Calculated properties

Compound, Space group, System, Functional, Remark, Result
SiH3 adsorbed on the CH3-precovered Si-terminated CoSi2(111) surface (5.4 CH3/nm²), -, cell cross-section 1.12 nm^2, r²SCAN+rVV10//rev-vdW-DF2, the same calculation in rev-vdW-DF2 missed its lab check on clean surfaces; the surface itself rearranges, formation energy ΔEf with respect to gaseous SiH4 and H2 -0.77 eV; adsorption energy penalty vs. the clean surface (positive = weaker binding) 0.25 eV
"SiO2(101) (α-cristobalite, 4.9 single silanols/nm²)", -, "band of the O-H stretch of weakly hydrogen-bonded OH bonded to Si (the lower in wavenumber of 2 such; 2 modes per cell) at the reacting site before the step O-H* + SiMe3(NEt2) → O-SiMe2(NEt2)* + CH4, supercell cross-section 1.6 nm²", r²SCAN+rVV10, not checked against measurements, infrared intensity per cell for polarization perpendicular to the surface 35 km/mol
layered hexagonal (held flat) AlN with Ca on 8.33% of the cation sites and Zr on 8.33% of the cation sites, -, "clamped to the wurtzite phase's (0001) plane at -1% biaxial strain, one quasi-random Al40Ca4Zr4N48 cell", DFT (LDA), not checked against measurements, unit-cell parameter a 3.157 Å; c 4.546 Å
amorphous InGaZnO4 with 6.9 OH/nm², -, "band of the umbrella of CH3 bonded to C (2 modes per cell) at the reacting site before the step O-AlMe(OiPr)* + H2O → O-Al(OH)(OiPr)* + CH4 (earlier: AlMe2(OiPr) monomer binds at O-H and loses Me as CH4), supercell cross-section 1.2 nm²", rev-vdW-DF2, "such values missed their lab check in r2SCAN+rVV10; one small patch, and a learned potential made the glass", mean harmonic wavenumber weighted by IR intensity 1354 cm^-1
HfN, "Fm-3m, #225", "tensile loading in the [110] direction, uniaxial stress state", DFT (r2SCAN), past the first instability in r2SCAN, ρv² of the slowest elastic wave at 20% elongation 12.9 GPa; ρv² of the slowest elastic wave at 22.5% elongation -2.4 GPa
wurtzite GaN, P63mc, "Li on Ga's site next to interstitial H, charge 0, spin 1/2, about Cs symmetry, nucleus: Ga with 4 N at 1.94 to 1.95 Å, 4.76 Å from the atom with the most spin, mean of 2 alike", PBEsol on HSE06 geometries, the isotropic part lacks core polarization, isotropic hf interaction constant a of ⁶⁹Ga -7.90 MHz; ⁶⁹Ga anisotropic hyperfine parameter b (A∥ = a + 2b) 1.89 MHz
diamond (C), -, "carbon self-interstitial, charge -2, Cs symmetry, local vibrational mode: the 3rd highest of 3 found about its light atoms", RPBE at r²SCAN's lattice, the structure may be metastable in r2SCAN, ω_harm 1455 cm^-1
amorphous In-Ga-Zn oxide (In:Ga:Zn = 1:1:4), -, "O atom (bonded to 1 In and 3 Zn; 2.22 Å from the defect) at an O vacancy (charge +2; the missing O was bonded to 1 In, 1 Ga and 2 Zn; nearest metals Zn at 2.1 Å, Zn at 2.3 Å, Ga at 2.3 Å, In at 2.6 Å and Ga at 2.9 Å)", DFT (r2SCAN), such values missed their lab check; a learned potential made the glass, ¹⁷O quadrupole coupling C_Q (eQV_zz/h) -2.48 MHz; quadrupole asymmetry parameter η 0.43
Ru substituting for Ti at the coincidence interface of C54 TiSi2(001) with Ti-terminated TiN(111), -, "one solute atom per 1.38 nm², matched at 7:19 surface cells, rotated by 4.2°, TiN strained by -3.1% and -3.6%, with a the shortest axis and c the longest", DFT (PBEsol), "not checked against measurements; an idealized interface, with no sites tried inside the TiN; the host has moments that may be an artifact; the interface was relaxed in a higher electronic state", "minimum segregation energy over all sites, relative to a substitutional site in bulk TiSi2 (negative if bound) -1.01 eV"
short-circuited Mo(110)/Hf0.5Zr0.5O2(001)/Mo(110) capacitor with a polar Pca2_1 film, -, "8 cation planes thick, ordered alloy, bcc Mo strained to fit the film, single domain, polarization counted from cubic fluorite, with Sn in place of all the outermost cations at its top interface, polarized toward the top interface", LDA on r²SCAN+rVV10 geometries, the same calculation in HSE06 missed its lab check; an interface reacted, Schottky barrier for electrons ΦBn (P away from the contact) 1.32 eV; conduction-band offset from the electrode Fermi level (P toward the interface) 1.51 eV; hole barrier Φh at the interface with negative bound polarization charge 2.69 eV; hole Schottky barrier height with polarization pointing toward the interface 2.50 eV
In-Ga-O in the amorphous phase (In:Ga at. ratio 1:2), -, "Ga atom (bonded to 5 O; 2.76 Å from the defect) at an O vacancy with one H 2.7 Å away (charge -1; as H on metal; the missing O was bonded to 1 In and 2 Ga; the metals nearest to the vacant site are Ga at 0.8 Å, In at 2.3 Å, Ga at 2.8 Å, Ga at 3.2 Å and Ga at 3.5 Å)", DFT (r2SCAN), "such values missed their lab check; a learned potential made the glass; metals trap two of the electrons, and in HSE06 such forms are almost never as stable as charge +1", ⁷¹Ga NMR quadrupolar coupling parameter C_Q -23.8 MHz; quadrupole asymmetry parameter η 0.56
5-atom Pd cluster on a free-standing MoS2 monolayer with 1/16 of the top-layer S atoms removed, -, "lowest-energy isomer identified, without surface reaction", r²SCAN+rVV10, this method missed its lab check; this method wrongly makes the bulk metal magnetic, E/atom above the bulk metal 1.13 eV